## MgCdO2 (I-42d)
LDA results
electron effective mass: 0.23 m₀

## RuSc2Mg3 (P4/mmm, No. 123)
TM results
E_form: -0.25 eV per atom

## FeLiF6 (R-3, No. 148), sheared by +5.4% between the [0001] and [11-20] axes
PBEsol0 results
calculated E_gap: 4.84 eV

## YCa2S3 (P-3m1, No. 164), uniaxial ε_[0001] = +3%, ε_⊥ = 0
r²SCAN results
lowest zone-center optical phonon frequency (negative if imaginary): 111.0 cm-1

## CuRhRuNb (Pmmm, No. 47), using the NbRuNiCu cell parameters
LDA (VWN) results
electronic density of states near the Fermi level (within about 0.2 eV): 0.892 states/eV per atom
average Fermi velocity: 2.839 10⁵ m/s

## HfCdZn (P4/nmm)
GGA-PBEsol results
electrical resistivity at 300 K: 26.5 μΩ-cm

## SnAg2Au3 (R32, No. 155)
TM results
volume: 17.7 Å³ per atom

## Pb2TlCsCl6 (R3, No. 146)
PET-MAD-S 1.6 (machine-learned potential) results
arithmetic mean of the Voigt and Reuss shear moduli: 5.13 GPa
Young's modulus (Voigt–Reuss–Hill average): 14.19 GPa
elastic stiffness c11: 32.05 GPa
elastic stiffness c12: 22.00 GPa
elastic stiffness c13: 16.47 GPa
elastic stiffness c33: 20.10 GPa